Q: What does r2SCAN+rVV10 give for a restructured, hydroxylated h-La₂O₃(0001) surface bearing OH, after uptake of 6.7 HF molecules per nm² (1.20 nm² cell) (remark: a rebuilt layer, which a real surface needn't reach)?
A: The mean net Bader charge before modification, lifted surface La atoms bonded to 3 added F atoms is 2.13 e, the mean Bader charge of lifted surface La bonded to 3 F from the added atoms, after modification is 2.27 e, the mean d(La–O) of intact back bonds before modification (lifted surface La bearing 3 added F) is 2.426 Å and the avg. La–O backbond length, post-modification (intact bonds only, raised surface La with 3 added F attached) is 2.508 Å.

Q: What does ωB97M-V/SMD//B3LYP-D4 give for the aqueous etch step in which H₃PO₄ breaks the Si-O bond of the Ti-silicate cluster Si(OH)₃-OTi(OH)₃ (3 further explicit waters, etchant at 1 mol/L, associative path) (remark: this method missed its lab check; includes the metal's uptake of water; the metal may hold too few waters; forms with a further bridge, which can be much lower, were left out)?
A: The electronic energy of the post-reactive complex measured from the reactants at infinite separation is -50.1 kJ mol⁻¹.

Task: estimate the r²SCAN result for an H atom (neighbours Zn at 1.64 Å (which has 3 O), In at 2.09 Å (5 O), In at 2.31 Å (4 O); nearest O at 2.36 and 2.36 Å) at interstitial H (charge -1; as H on metal; nearest metals Zn at 1.6 Å, In at 2.1 Å, In at 2.3 Å, Zn at 2.6 Å and Zn at 3.1 Å) in amorphous InZnO_x (In/Zn = 1/1) (remark: such values missed their lab check, which had only other elements; a learned potential made the glass; usually not the lowest form at this charge; includes a lasting rearrangement of the glass).
Answer: ²H quadrupole coupling constant C_Q 0.046 MHz and asymmetry parameter of the nuclear quadrupole interaction 0.66

Q: What does HSE06 on r2SCAN geometries give for an In atom (bonded to 6 O; 3.59 Å from the defect) at an O vacancy (charge 0; the missing O was bonded to 2 In and 1 Ga; nearest metals In at 1.7 Å, In at 1.8 Å, Ga at 2.2 Å, Ga at 2.9 Å and In at 3.4 Å) in low-density a-InGaZnO₄ (ρ = 5.24 g/cm³) (remark: such values missed their lab check, which had only other elements; a learned potential made the glass; the sign means little, as η is near 1)?
A: The ¹¹⁵In C_Q is 244 MHz.

Q: What does rev-vdW-DF2 give for the reaction N(CH3)2* + NH3* → HN(CH3)2* + NH2* on N-terminated ε-TaN(10-11) (remark: not checked against measurements)?
A: The energy of reaction with all species adsorbed separately is -0.35 eV.

Q: What does r²SCAN give for Zr-doped Pca21 HfO₂, 25% of cation sites, with (010)-layered dopants occupying adjacent cation planes in sequence (stress-free, Hf24Zr8O64 cell, uniform polarization reversal with oxygen crossing the cation planes, through Pbcm) (remark: not checked against measurements)?
A: The ferroelectric switching barrier is 172.1 meV per formula unit, the energy difference between the reversed and initial states at fixed dopant positions is -0.1 meV per formula unit and the Ps along c (ΔP/2) is 68.8 μC cm⁻².

Q: What does r2SCAN+rVV10//rev-vdW-DF2 give for the elementary step SiCl₃N(C(CH₃)(NCH₃))(CH₃)* → SiCl₂N(C(CH₃)(NCH₃))(CH₃)* + Cl* on NiSi(111) with mixed Ni/Si termination (remark: the same calculation in rev-vdW-DF2 missed its lab check; a lower, chelated state may have been missed)?
A: The energy barrier for the surface reaction from the adsorbed initial state is 0.90 eV.

Task: estimate the HSE06 on r2SCAN geometries result for an In atom (bonded to 5 O; 3.09 Å from the defect) at an O vacancy holding one H (charge +1; as H on metal; the missing O was bonded to 3 In and 1 Zn; nearest metals In at 1.9 Å, Zn at 2.0 Å, In at 2.5 Å, In at 3.1 Å and Zn at 3.5 Å) in amorphous 4:2:3 indium-gallium-zinc oxide (remark: such values missed their lab check, which had only other elements; a learned potential made the glass).
Answer: ¹¹⁵In C_Q -311 MHz

Q: What does r2SCAN+rVV10 give for the band of the Hf-O stretch of O bonded to Hf and three Mg (mixed with the skeletal bend at Mg bonded to six O; bend of OH bonded to three Mg; one mode per cell) at the reacting site after the step O-H* + HfCl4 → O-HfCl3* + HCl on hydroxylated MgO(111), with 13.1 bridging OH per nm² (0.9 nm² cell) (remark: not checked against measurements; the product may have lower forms)?
A: The IR band intensity per simulation cell (electric field along the surface normal) is 42 km/mol.

Task: estimate the PBEsol result for TaB [Cmcm] (remark: not checked against measurements).
Answer: spin-summed Fermi surface area 21.6 Å⁻², ⟨vF⟩ 7.57 ×10⁵ m/s and density of states at the Fermi level 0.208 states/(eV atom)

Task: estimate the RPBE//r2SCAN+rVV10 result for the etch step *RuCl + *Cl → RuCl2(g) (the Ru is an adatom, and takes Cl from the terrace) on Ru(0001) with 4.0 Cl/nm² on the terrace (1.01 nm² cell) (remark: not checked against measurements; a higher saddle may lie on the way; the product is barely a minimum).
Answer: reverse barrier from the adsorbed products 0.01 eV

Q: What does r2SCAN+rVV10 give for (benzene)(1,3-cyclohexadiene)ruthenium adsorbed on amorphous Si3N4 with 4.3 NH2 and 4.3 NH per nm² (coverage 0.86 per nm², intact) (remark: one small patch, and a learned potential made the glass; the surface is metastable, as it has a lower form)?
A: The surface preparation energy (distortion to the adsorption geometry) is 0.02 eV, the molecular deformation energy on adsorption is 0.04 eV, the interaction term of the adsorption energy, with adsorbate and surface in their deformed geometries is -0.94 eV and the ΔEc,nl on adsorption (nonlocal dispersion term) is -0.57 eV.

Task: estimate the harmonic transition-state theory on RPBE//rev-vdW-DF2 result for the elementary step Ti(NH₃)Cl₂* → TiCl₂* + NH₃* on TiN(100) with mixed N/Ti termination.
Answer: log10 k_fwd (s⁻¹) at 200 °C 8.2, log10 k_fwd (s⁻¹) at 300 °C 8.9, log10 k_fwd (s⁻¹) at 400 °C 9.5 and log10 of the reverse rate constant in s⁻¹ at 300 °C, per site at unit coverages 10.1

Q: What does LAK give for a V_O defect in the TiN(001)–m-ZrO₂(010)–TiN(001) sandwich (4.3 Å from the electrode's outer plane at interface 2, in the monoclinic ZrO2, at a site bonded to 3 Zr, 9.2×10¹³ per cm²) (remark: one site in one model; includes a wider rearrangement of the stack; not checked against measurements)?
A: The formation energy with the electron reservoir at the electrode Fermi level and O₂ molecules as the atomic reservoir is 5.56 eV, the scavenging energy to move this site's O into the electrode (negative if favourable) (on an inner site of the electrode's N in its middle plane, which is pushed towards the interface or into it) is 7.19 eV, the oxygen scavenging energy of this site, with the O filling an existing N vacancy of the electrode (negative = favorable) is 1.09 eV and the energy to move O from this site to the nearer interface (negative if favorable) is -0.21 eV.

Q: What does RPBE at r2SCAN's lattice give for La on Zr's site next to interstitial H in monoclinic ZrO2 [P21/c] (charge -2, C1 symmetry, local vibrational mode: the 3rd highest of 3)?
A: The harmonic vibrational frequency (72-site supercell, single k-point) is 927 cm-1.

Task: estimate the PBEsol result for the band of the wag of SiH2 bonded to C and Cl (one mode per cell) at the reacting site after the step SiH2Cl2(g) → SiH2Cl* + Cl* (at the two atoms of one dimer (bare Si and bare C)) on H/Si(001)-(2×1) (fully covered apart from the reacting sites) (2.4 nm² cell) (remark: not checked against measurements; the product may have lower forms; rough, from few k-points).
Answer: infrared band strength per cell, summed over the two in-plane axes 59 km/mol